Computed values

Compound; Space group; Theory; Result
Ga3Sn; I4/mmm, no. 139; r2SCAN; "Ga 4s projected DOS at the Fermi level (states/eV per Ga atom) 0.12; Ga 4p projected DOS at the Fermi level (states/eV per Ga atom) 0.26; Sn 5s projected DOS at the Fermi level (states/eV per Sn atom) 0.079; Sn 5p projected DOS at the Fermi level (states/eV per Sn atom) 0.36"
Ga7Sn; Fm-3m, no. 225; r2SCAN; "Ga 4s projected DOS at the Fermi level (states/eV per Ga atom) 0.13; Ga 4p projected DOS at the Fermi level (states/eV per Ga atom) 0.26; Sn 5s projected DOS at the Fermi level (states/eV per Sn atom) 0.10; Sn 5p projected DOS at the Fermi level (states/eV per Sn atom) 0.32"
HfNb2B6; P6/mmm, no. 191; r2SCAN; "Hf 5d projected DOS at the Fermi level (states/eV per Hf atom) 0.28; Nb 4d projected DOS at the Fermi level (states/eV per Nb atom) 0.68; B 2p projected DOS at the Fermi level (states/eV per B atom) 0.085"
MgRhIrSi; F-43m, no. 216; r2SCAN; "Rh 4d projected DOS at the Fermi level (states/eV per Rh atom) 0.54; Ir 5d projected DOS at the Fermi level (states/eV per Ir atom) 0.40; Si 3p projected DOS at the Fermi level (states/eV per Si atom) 0.19"
Y3RhPt2Al2Sn; Amm2, no. 38; r2SCAN; "Y 4d projected DOS at the Fermi level (states/eV per Y atom) 0.93; Rh 4d projected DOS at the Fermi level (states/eV per Rh atom) 0.53; Pt 5d projected DOS at the Fermi level (states/eV per Pt atom) 0.21; Al 3p projected DOS at the Fermi level (states/eV per Al atom) 0.78; Sn 5s projected DOS at the Fermi level (states/eV per Sn atom) 0.030; Sn 5p projected DOS at the Fermi level (states/eV per Sn atom) 0.66"
Y2Pd3Au4; C2/m, no. 12; r2SCAN; "Y 4d projected DOS at the Fermi level (states/eV per Y atom) 0.58; Pd 4d projected DOS at the Fermi level (states/eV per Pd atom) 0.18; Au 5d projected DOS at the Fermi level (states/eV per Au atom) 0.069"
SrPd3P; P4mm, no. 99; r2SCAN; "Sr 4d projected DOS at the Fermi level (states/eV per Sr atom) 0.23; Pd 4d projected DOS at the Fermi level (states/eV per Pd atom) 0.27; P 3p projected DOS at the Fermi level (states/eV per P atom) 0.47"
W2CrMn3; R-3m, no. 166; r2SCAN; "W 5d projected DOS at the Fermi level (states/eV per W atom) 0.82; Cr 3d projected DOS at the Fermi level (states/eV per Cr atom) 0.64; Mn 3d projected DOS at the Fermi level (states/eV per Mn atom) 0.76"
Co2Rh3Pt3; Pmmm, no. 47; r2SCAN; "Co 3d projected DOS at the Fermi level (states/eV per Co atom) 0.78; Rh 4d projected DOS at the Fermi level (states/eV per Rh atom) 0.95; Pt 5d projected DOS at the Fermi level (states/eV per Pt atom) 0.58"
Ag2TeSe4; Pbam, no. 55; r²SCAN+rVV10; "Ag 4d projected DOS at the Fermi level (states/eV per Ag atom) 0.20; Te 5s projected DOS at the Fermi level (states/eV per Te atom) 0.053; Te 5p projected DOS at the Fermi level (states/eV per Te atom) 0.60; Se 4p projected DOS at the Fermi level (states/eV per Se atom) 0.57"
Ba4Rh; Cmce, no. 64; r²SCAN+rVV10; "Ba 5d projected DOS at the Fermi level (states/eV per Ba atom) 0.67; Rh 4d projected DOS at the Fermi level (states/eV per Rh atom) 0.095"
La2AuAl7; P-4m2; r2SCAN; "La 5d projected DOS at the Fermi level (states/eV per La atom) 0.34; La 4f projected DOS at the Fermi level (states/eV per La atom) 0.098; Au 5d projected DOS at the Fermi level (states/eV per Au atom) 0.044; Al 3p projected DOS at the Fermi level (states/eV per Al atom) 0.16"
SrLaAu2; Fm-3m; r2SCAN; "Sr 4d projected DOS at the Fermi level (states/eV per Sr atom) 0.67; La 5d projected DOS at the Fermi level (states/eV per La atom) 1.06; La 4f projected DOS at the Fermi level (states/eV per La atom) 0.18; Au 5d projected DOS at the Fermi level (states/eV per Au atom) 0.083"
TeSe; Cmcm, no. 63; r²SCAN+rVV10; "Te 5s projected DOS at the Fermi level (states/eV per Te atom) 0.039; Te 5p projected DOS at the Fermi level (states/eV per Te atom) 0.39; Se 4p projected DOS at the Fermi level (states/eV per Se atom) 0.57"
ScHfNiIr; F-43m, no. 216; r2SCAN; "Sc 3d projected DOS at the Fermi level (states/eV per Sc atom) 0.44; Hf 5d projected DOS at the Fermi level (states/eV per Hf atom) 0.64; Ni 3d projected DOS at the Fermi level (states/eV per Ni atom) 0.67; Ir 5d projected DOS at the Fermi level (states/eV per Ir atom) 0.38"
CaMgAg; C2/m, no. 12; r2SCAN; "Ca 3d projected DOS at the Fermi level (states/eV per Ca atom) 0.57; Ag 4d projected DOS at the Fermi level (states/eV per Ag atom) 0.028"